Computed values

When HfPdZn4 (space group P6/mmm) is calculated with DFT (r2SCAN), the atomic volume is 15.2 A^3/atom. When La2PtZn (space group Amm2) is calculated with DFT (LDA), the ΔHf is -0.67 eV per atom. When ordered Ba0.5Sr0.5Zn (space group P4/mmm) is calculated with PBEsol+D3(BJ), the N(E) within ~0.2 eV of EF is 0.653 states/eV per atom and the average electron speed at the Fermi level is 4.911 10⁵ m/s. When LaRu2Ga2B (space group P4/mmm) is calculated with DFT (r2SCAN), the calculated density is 8.226 g/cm^3, the nearest-neighbor distance averaged over all atoms is 2.374 Å, the unit cell dimension a is 4.197 Å, the lattice parameter c is 5.630 Å and the average of the 2 shortest interatomic distances from the La site is 2.815 Å. We ran vdW-DF3-opt1 on Sr2PtH4 (space group I4/mmm) (biaxial ε∥ = +2%, (001) plane) and found that its atomic volume is 14.5 A^3/atom. When Al3InAsBi3 (space group Pmm2) is calculated with DFT (r2SCAN), the average distance from In to its 4 nearest neighbors is 2.789 Å. When ordered Ta0.75Nb0.25CoGe (space group P-43m) (under uniaxial strain of -0.5% in the [110] direction) is calculated with DFT (r2SCAN), the atomic volume is 15.1 A^3/atom. When Rb2ZrCl6 (space group R-3) (+3.6% biaxial strain parallel to (11-20), zero out-of-plane strain) is calculated with rVV10, the elastic strain energy is 8.654 meV atom⁻¹ and the average in-plane stress (tensile positive) is 1.198 GPa. We ran DFT (LDA) on ZrTi3N4O2 (space group Amm2) (remark: doubtful) and found that its electron effective mass is 0.26 m_0. We ran PBEsol+SOC on CaCuTeF (space group P4/nmm) (+1.5% biaxial strain in the (001) plane) and found that its atomic volume is 18.4 A^3/atom. We ran r²SCAN+SOC on ordered Mg0.5Zn0.5Hf (space group P4mm) and found that its atomic volume is 19.9 A^3/atom. We ran DFT-PBEsol on KBa2SbO (space group P4/mmm) (remark: doubtful: the gap is so narrow that the bands may be inverted) and found that its hole eff. mass (directional harmonic avg.) is 0.142 m_0.